First-principles data

We ran r2SCAN on GaIn2Sr6Si3 (C2) and found that its formation energy is -0.5 eV per atom. When Sr2CN2F2 (P-3m1) (-0.5% uniaxial deformation along [1-100]) is calculated with GLLB-SC, the calculated Eg^dir is 7.343 eV.